Computed values

Cs5GaBr6 (space group C2/m, monoclinic) by r2SCAN+rVV10 → cesium 5p occupation number per atom 6.0, Cs 5p-band center vs. VBM (occupied states) -7.10 eV, gallium 4s occupation number per atom 2.0, Ga 4s-band center vs. VBM (occupied states) -2.71 eV, gallium 4p occupation number per atom 0.8, bromine 4p occupation number per atom 5.7
SrCa2(TeO3)3 (space group P2_1, monoclinic) by r2SCAN meta-GGA → tellurium 5s occupation number per atom 1.3, Te 5s-band center vs. VBM (occupied states) -7.88 eV, tellurium 5p occupation number per atom 2.0, Te 5p-band center vs. VBM (occupied states) -3.74 eV, oxygen 2p occupation number per atom 5.1, O 2p-band center vs. VBM (occupied states) -1.96 eV
Y12Ni6Sb (space group Im-3, cubic) by r2SCAN meta-GGA → antimony 5p occupation number per atom 4.0, antimony 5p band centre (filled states only, Fermi level at zero) -3.10 eV
HfNi3 (space group R-3m, rhombohedral) by r2SCAN meta-GGA → hafnium 5d occupation number per atom 3.2, hafnium 5d band centre (filled states only, Fermi level at zero) -3.33 eV, nickel 3d occupation number per atom 8.8, nickel 3d band centre (filled states only, Fermi level at zero) -2.28 eV
MoFe3Pt4 (space group Pmma, orthorhombic) by r2SCAN meta-GGA → molybdenum 4d occupation number per atom 5.3, molybdenum 4d band centre (filled states only, Fermi level at zero) -3.21 eV, iron 3d occupation number per atom 6.5, iron 3d band centre (filled states only, Fermi level at zero) -3.34 eV, platinum 5d occupation number per atom 8.9, platinum 5d band centre (filled states only, Fermi level at zero) -4.03 eV
Ca2CeCl8 (space group C2/m, monoclinic) by r2SCAN+rVV10 → cerium 5d occupation number per atom 1.9, cerium 4f occupation number per atom 1.0, Ce 4f-band center vs. VBM (occupied states) -1.45 eV, chlorine 3p occupation number per atom 5.5, Cl 3p-band center vs. VBM (occupied states) -1.57 eV
ZnGe2Br6 (space group C2/c, monoclinic) by r2SCAN+rVV10 → zinc 3d occupation number per atom 10, Zn 3d-band center vs. VBM (occupied states) -6.43 eV, germanium 4s occupation number per atom 1.9, Ge 4s-band center vs. VBM (occupied states) -6.24 eV, germanium 4p occupation number per atom 1.7, bromine 4p occupation number per atom 5.4
Ag3(AsO4)2 (space group P2_1/c, monoclinic) by r2SCAN meta-GGA → silver 4d occupation number per atom 9.4, Ag 4d-band center vs. VBM (occupied states) -2.95 eV, arsenic 4s occupation number per atom 0.5, As 4s-band center vs. VBM (occupied states) -9.24 eV, arsenic 4p occupation number per atom 1.2, As 4p-band center vs. VBM (occupied states) -5.38 eV
Ba3Pt2Sn3 (space group Cmcm, orthorhombic) by r2SCAN meta-GGA → barium 5p occupation number per atom 6.0, barium 5p band centre (filled states only, Fermi level at zero) -13.94 eV, platinum 5d occupation number per atom 9.2, platinum 5d band centre (filled states only, Fermi level at zero) -3.12 eV, tin 5s occupation number per atom 1.6, tin 5s band centre (filled states only, Fermi level at zero) -7.21 eV
Ag2AlSnSe4 (space group I-4, tetragonal) by r2SCAN+rVV10 → silver 4d occupation number per atom 9.8, silver 4d band centre (filled states only, Fermi level at zero) -4.10 eV, aluminum 3p occupation number per atom 1.7, tin 5s occupation number per atom 1.7, tin 5s band centre (filled states only, Fermi level at zero) -6.97 eV, tin 5p occupation number per atom 1.8
GdOs2B2 (space group Fddd, orthorhombic) by r2SCAN meta-GGA → boron 2p occupation number per atom 2.5, boron 2p band centre (filled states only, Fermi level at zero) -3.76 eV
Cs6Rb2Au2O (space group C2/m) by r2SCAN meta-GGA → cesium 5p occupation number per atom 6.0, cesium 5p band centre (filled states only, Fermi level at zero) -10.65 eV, rubidium 4p occupation number per atom 6.0, rubidium 4p band centre (filled states only, Fermi level at zero) -13.86 eV, gold 5d occupation number per atom 9.9, gold 5d band centre (filled states only, Fermi level at zero) -4.19 eV
CaYGaGe (space group Amm2, orthorhombic) by r2SCAN meta-GGA → germanium 4s occupation number per atom 1.4, germanium 4s band centre (filled states only, Fermi level at zero) -8.62 eV, germanium 4p occupation number per atom 3.3, germanium 4p band centre (filled states only, Fermi level at zero) -2.48 eV
Cs2(OH)Br (space group P2_1/m, monoclinic) by r2SCAN+rVV10 → cesium 5p occupation number per atom 5.9, Cs 5p-band center vs. VBM (occupied states) -6.99 eV, oxygen 2p occupation number per atom 5.2, O 2p-band center vs. VBM (occupied states) -1.04 eV, hydrogen 1s occupation number per atom 0.3, H 1s-band center vs. VBM (occupied states) -3.77 eV
TaCoNi6 (space group P4/mmm, tetragonal) by r2SCAN meta-GGA → tantalum 5d occupation number per atom 4.1, tantalum 5d band centre (filled states only, Fermi level at zero) -3.60 eV, cobalt 3d occupation number per atom 7.6, cobalt 3d band centre (filled states only, Fermi level at zero) -2.98 eV, nickel 3d occupation number per atom 8.8, nickel 3d band centre (filled states only, Fermi level at zero) -2.10 eV
SrRhCuAs2 (space group I-4m2, tetragonal) by r2SCAN meta-GGA → arsenic 4p occupation number per atom 4.0, arsenic 4p band centre (filled states only, Fermi level at zero) -3.77 eV